DFT results

GaInNAs in Pmn21
functional: OFR2
density of states within about 0.2 eV of the Fermi level: 0.020 states/eV per atom

blue gold (In₂Au), +1.5% uniaxial strain along [110]
functional: hybrid DFT (HSE06)
density of states within about 0.2 eV of the Fermi level: 0.308 states/eV per atom
mean Fermi velocity: 13.73 10⁵ m/s
energy relative to the unstrained cell: 0.995 meV/atom
uniaxial stress, positive in tension: 0.717 GPa

Cu₂MgCa₃ in P4/mmm, -1% biaxial strain in the (100) plane
functional: hybrid DFT (HSE06)
density of states within about 0.2 eV of the Fermi level: 0.690 states/eV per atom

Cr5Al in P4/mmm
functional: DFT (r2SCAN)
remark: doubtful
density of states within about 0.2 eV of the Fermi level: 0.130 states/eV per atom
spin polarisation near the Fermi level: -62.02 %
largest spin moment on one atom: 2.659 μB

Zn₂IrAg in I-4m2
functional: r2SCAN-L
density of states within about 0.2 eV of the Fermi level: 0.447 states/eV per atom
mean Fermi velocity: 6.002 10⁵ m/s

Ag₃CrSe₄ in P-43m
functional: PBEsol+SOC
density of states within about 0.2 eV of the Fermi level: 0.527 states/eV per atom
largest spin moment on one atom: 1.639 μB
largest orbital moment on one atom, in size: 0.017 μB

Hf2Ge in I4/mcm
functional: WC
density of states within about 0.2 eV of the Fermi level: 0.391 states/eV per atom

Mo₆NbTa in Amm2
functional: DFT-PBEsol
density of states within about 0.2 eV of the Fermi level: 0.510 states/eV per atom
shear modulus (Hill average): 119.8 GPa
Young's modulus (Hill average): 311.5 GPa
Poisson's ratio (Hill average): 0.301
longitudinal speed of sound in a polycrystal: 6.138 km/s
transverse speed of sound in a polycrystal: 3.277 km/s

IrNb₅ in Cmmm
functional: DFT (r2SCAN)
density of states within about 0.2 eV of the Fermi level: 0.699 states/eV per atom

VHfSi₂C₄ in P3m1
functional: DFT-PBEsol
density of states within about 0.2 eV of the Fermi level: 0.275 states/eV per atom
elastic constant C11: 353.2 GPa
elastic constant C12: 119.3 GPa
elastic constant C13: 109.0 GPa
elastic constant C33: 373.1 GPa
elastic constant C44: 0.01 GPa

CuPd₂Sc₃ in P4/mmm
functional: rev-vdW-DF2
remark: doubtful: the average over energy may be far from the value at the Fermi level itself, and can even change the other way
density of states within about 0.2 eV of the Fermi level: 0.761 states/eV per atom

Ti₄W₃Ta₂ in P-3m1
functional: DFT-PBEsol
remark: doubtful
density of states within about 0.2 eV of the Fermi level: 1.646 states/eV per atom